[PBEsol] Ca3Mg4Ag2La3 (space group Imm2, No. 44): longitudinal speed of sound in a polycrystal = 3.910 km/s, transverse speed of sound in a polycrystal = 2.177 km/s, elastic Debye temperature = 237.2 K
[PBEsol] ordered Hf1.5Zr0.25Ti0.25Rh (space group I4mm, No. 107): longitudinal speed of sound in a polycrystal = 4.424 km/s, transverse speed of sound in a polycrystal = 2.276 km/s, elastic Debye temperature = 290.4 K
[PET-OMAD-S (machine-learned potential)] Zr3Zn (space group Pm-3n): longitudinal speed of sound in a polycrystal = 4.708 km/s, transverse speed of sound in a polycrystal = 2.473 km/s, elastic Debye temperature = 303.9 K
[PBEsol] ordered Ga0.4Al0.6N (space group Imm2, No. 44): longitudinal speed of sound in a polycrystal = 8.834 km/s, transverse speed of sound in a polycrystal = 5.037 km/s, elastic Debye temperature = 753.0 K
[PBEsol] Ti2Ir2RhPt3 (space group Fmmm, No. 69): longitudinal speed of sound in a polycrystal = 5.517 km/s, transverse speed of sound in a polycrystal = 3.167 km/s, elastic Debye temperature = 431.4 K
[PBEsol] ordered Mg0.5Hg0.25Zn0.25Te0.75Se0.25 (space group Pm, No. 6): longitudinal speed of sound in a polycrystal = 3.438 km/s, transverse speed of sound in a polycrystal = 1.673 km/s, elastic Debye temperature = 179.1 K
[PBEsol] ScHf3Zr (space group Cm, No. 8): longitudinal speed of sound in a polycrystal = 3.812 km/s, transverse speed of sound in a polycrystal = 2.007 km/s, elastic Debye temperature = 239.0 K
[PBEsol] Sc6N3SO2 (space group C2/m, No. 12): longitudinal speed of sound in a polycrystal = 8.830 km/s, transverse speed of sound in a polycrystal = 5.301 km/s, elastic Debye temperature = 762.8 K